Calculations on MgHfAgAu (F-43m, no. 216) with r2SCAN yield a Re(ε) at 633 nm of -4.2 and an optical dielectric constant (imaginary part, 633 nm) of 9.8.